Within vdW-DF3-opt2, a Pd3Mo2(001) slab (space group I4/mmm) (thickness t = 9.9 Å) (remark: doubtful: it includes the strain energy of another functional's geometry) is found to have an E_surf of 1.70 J/m^2.

Within r²SCAN, the (010) surface of Cd2HgSeTe2 (space group Cmc21) (11.7 Å film) is found to have an E_surf of 0.20 J/m^2.

Within r²SCAN, the (001) surface of Cs2AgCl (space group Cmcm) (4.9 Å film) is found to have an E_surf of 0.18 J/m^2.

a Zn4Ag(001) slab (space group C2/m) (thickness t = 16.5 Å) was studied in PBEsol, where its E_surf equals 1.04 J/m^2.

Within r²SCAN+D3(BJ), an AuPd4Nb5(110) slab (space group P4/mmm) (thickness t = 7.9 Å) (remark: doubtful: it includes the strain energy of another functional's geometry) is found to have an E_surf of 2.68 J/m^2.

The (010) surface of InGaTe3 (space group Cc) (6.4 Å film) was studied in PBEsol, where its E_surf equals 0.28 J/m^2.

Within PET-OMat-S (machine-learned potential), a Ti8Si(100) slab (space group I4/mmm) (thickness t = 17.2 Å) is found to have an E_surf of 1.88 J/m^2.

The (11-20) surface of ScZrCu4Ga2 (space group P-6m2) (10.4 Å film) was studied in PBEsol, where its E_surf equals 1.85 J/m^2.

Within SevenNet-0 (machine-learned potential), a Ga3NPAs(010) slab (space group Imm2) (thickness t = 5.5 Å) is found to have an E_surf of 0.52 J/m^2.

Within PBEsol, a CdPb4Te5(100) slab (space group C2/m) (thickness t = 3.9 Å) is found to have an E_surf of 0.38 J/m^2.

a PdLaSi(11-20) slab (space group P63/mmc) (thickness t = 4.2 Å) was studied in HSE12s (remark: doubtful: it includes the strain energy of another functional's geometry), where its E_surf equals 1.31 J/m^2.

a Co5FeZr6(010) slab (space group Cmmm) (thickness t = 6.7 Å) was studied in PET-OMat-S (machine-learned potential), where its E_surf equals 1.50 J/m^2.